## RhLiS$_2$ (No. 156)
r2SCANh results
heat of formation: -0.98 eV/atom

## Al$_2$KSbO$_6$ (No. 10)
r2SCAN results
heat of formation: -2.48 eV/atom

## MnCoSrN$_2$ (No. 131)
r2SCAN results
heat of formation: -0.39 eV/atom

## Tl2MoO6 (C2/c)
r2SCAN results
heat of formation: -1.34 eV/atom

## Zn$_4$NiY (No. 66)
r2SCAN results
heat of formation: -0.35 eV/atom

## Hf$_2$CoLaN$_4$ (No. 63)
r2SCAN results
heat of formation: -1.51 eV/atom

## Hf2GeAs3 (P-4m2)
r2SCAN+rVV10 results
heat of formation: -0.82 eV/atom

## Ga$_6$CoLa$_2$ (No. 225)
r2SCAN results
heat of formation: -0.55 eV/atom

## TiCa$_3$O$_5$ (No. 127)
r2SCAN results
heat of formation: -3.29 eV/atom

## TaSnO$_3$ (No. 5)
r2SCAN results
heat of formation: -2.36 eV/atom

## ZrNi$_3$O$_5$ (No. 51)
r2SCAN+U results
heat of formation: -2.05 eV/atom

## MnAg$_2$Se$_3$S (No. 7)
r2SCAN+rVV10 results
heat of formation: -0.35 eV/atom